Simulation summary

We ran GGA-PBEsol on Pd₂Sc₂Sn (space group #166) (remark: without LO-TO splitting) and found that its highest zone-center phonon frequency is 245 cm-1.
When C₂MoSc(112̄0) surface (space group #194) (4.7 Å thick layer) is calculated with r²SCAN, the surface energy is 2.77 J/m2.
We ran WC on CsHgNaTe₂ (space group #119) and found that its formation energy is -0.80 eV/atom.
When InO₄W(010) surface (space group #65) (14.1 Å thick layer) is calculated with r²SCAN+rVV10, the surface energy is 1.02 J/m2.
We ran HISS on MnPd₄Ti₃ (space group #123) and found that its density of states within about 0.2 eV of the Fermi level is 0.417 states/eV per atom.
When CsF₆HgRb (space group #156) is calculated with M11-L (remark: doubtful: the average over energy may be far from the value at the Fermi level itself, and can even change the other way), the density of states within about 0.4 eV of the Fermi level is 0.606 states/eV per atom.
When a (001)-oriented surface of indium tantalate (InTaO₄) (space group #12) (6.6 Å thick layer) is calculated with r²SCAN+D3(BJ), the surface energy is 1.36 J/m2.
We ran GGA-PBEsol on a neutral Ge vacancy in Y2Co3Ge (space group P63/mmc) (36-atom cell, from the pure elements) (remark: doubtful: the cells may be in different spin or electronic states, so their differences needn't come from the stated change) and found that its formation energy is 3.77 eV.
When the (101) surface of AgBiF4 (space group P4/mmm) (13.0 Å film) is calculated with vdW-DF3-opt2, the ionization energy is 6.68 eV.
We ran HSE12 on InSn(112̄0) surface (space group #187) (14.6 Å thick layer) (remark: doubtful: it includes the strain energy of another functional's geometry) and found that its surface energy is 0.39 J/m2.
When Ge substituting for Al in AlVO4 (space group F-43m) (1 in 8) is calculated with vdW-DF, the net spin moment of the cell is 1 μB and the largest spin moment on one atom is 0.208 μB.
When Pt₅Rh₄ (space group #139) is calculated with LDA, the volume is 14.1 Å³/atom.
When Al₂Ir₅Ru₃Ta₆ (space group #107) is calculated with PET-OMat-S (machine-learned potential), the bulk modulus is 244 GPa.
When a neutral native La interstitial (Laᵢ) in Ir₃La₈SeTe₄ (space group #166) (32-atom cell, μi = μi(pure element)) is calculated with r²SCAN+rVV10+SOC (remark: doubtful: it includes the strain energy of another functional's geometry), the formation energy is 2.31 eV.
When Mg substituting for Sn in AuInSn (space group P42/mmc) (1 in 8) is calculated with r²SCAN, the density of states within about 0.4 eV of the Fermi level is 0.340 states/eV per atom.
When La₆S₂SbTe₃(010) surface (space group #12) (13.0 Å thick layer) is calculated with HSE06, the work function is 2.36 eV.
We ran optB88-vdW on CuHf₄Ir₃ (space group #25) and found that its density of states within about 0.4 eV of the Fermi level is 0.627 states/eV per atom.
When a neutral I vacancy (1-fold site) in K2MnI5 (space group I4mm) (32-atom cell) is calculated with r²SCAN+rVV10, the net spin moment of the cell is 17 μB and the largest spin moment on one atom is 4.308 μB.
When O₃Sr(010) surface (space group #41) (12.9 Å thick layer) is calculated with EV93, the electron affinity is 1.49 eV.
We ran MACE-MPA-0 (machine-learned potential) on substitutional Y on the Ba site (YBa) in BaGaPtSn₂ (space group #107) (1/5 substitution) and found that its substitution energy is 0.79 eV.
When substitutional Al on the Ga site (AlGa) in GaKSb₄ (space group #62) (1/8 substitution) is calculated with GGA-PBEsol, the substitution energy is 0.05 eV.
We ran HSE06 on ClF₂Na(101̄0) surface (space group #166) (5.4 Å thick layer) (remark: doubtful: it includes the strain energy of another functional's geometry) and found that its surface energy is 0.29 J/m2.
When a neutral native Pd interstitial (Pdᵢ) in AuPd₈Sn₆ (space group #148) (30-atom host supercell) is calculated with r²SCAN+SOC, the density of states within about 0.4 eV of the Fermi level is 0.366 states/eV per atom.
We ran GGA-PBEsol on substitutional Si on the Al site (SiAl) (next to 1 Ni and 7 Ru) in Al₇NiRu₆ (space group #148) (1/14 substitution) and found that its density of states within about 0.4 eV of the Fermi level is 0.638 states/eV per atom.